DFT results

Formula	Space group	Case	Functional	Remark	Result
WSi4C5	P3m1	B replacing Si (site 2 of 4), 1 in 16	r²SCAN	-	unit-cell edge length a 3.078 Å; c 13.05 Å; mean dopant–neighbour distance over the 4 closest atoms 1.778 Å; relative change in volume per atom -1.363 %
La2PdRh	Pm	-	r²SCAN	-	B_0 76 GPa
HfAgGe2	P4/nmm	(100) face, 5.8 Å film	PBEsol	-	electronic density of states near the Fermi level (within about 0.2 eV) 0.550 states/eV per atom
Cs2TeO2F4	C2/m	neutral Cs vacancy, 36-atom cell, from the pure elements	r²SCAN	-	formation energy E_f 6.0 eV
Ni6Co5Pt	Pm	-	r²SCAN	-	density 10.50 g/cm3; ⟨d_NN⟩ 2.440 Å; unit-cell edge length a 6.109 Å; cell length b 2.512 Å; c 8.677 Å; lattice angle β of the conventional cell 90.19 deg
CaSb	P63/mmc	-	PBEsol	-	reflectivity at 589 nm 16.12 %; real refractive index (193 nm) 1.103; k at 193 nm 2.327
KGaCr2O8	C2/m	neutral O vacancy (site 1 of 3), 36-atom cell	r2SCAN+rVV10	-	total spin moment m_s of the cell 2 Bohr magnetons
CeCo3B2	P6/mmm	neutral Co-on-B antisite, 36-atom cell, from the pure elements	r²SCAN	-	formation energy E_f 2.4 eV
ScIn2AlN4	I-4	(100) surface, 9.6 Å film	PET-OMat-S (machine-learned potential)	-	surface energy σ 2.6 J/m²
Au5Cu2	C2/c	(001) face, 10.9 Å film	HSE03	doubtful: the cells may differ in a second way, such as a distortion that only some of them made, so their differences needn't come from the stated change	electronic density of states near the Fermi level (within about 0.2 eV) 0.221 states/eV per atom
WCl4	C2/m	Te replacing Cl (site 1 of 3), 1 in 24	HSE06	doubtful: it includes the strain energy of another functional's geometry	substitutional energy 1.0 eV
Sn3Te	P4/mmm	Sb replacing Sn (next to 4 Sn and 2 Te), 1 in 24	AM05	doubtful: it includes the strain energy of another functional's geometry	substitutional energy 0.1 eV